Calculated properties

formula & system & functional & Hirshfeld charge on Ir in the product [e] \\
\hline
gas-phase formation of IrH(acac)(PH$_2$)(CO) from Ir(acac)(CO) and PH$_3$ via oxidative addition & acac: acetylacetonate & ωB97X-D3(BJ) & 0.14 \\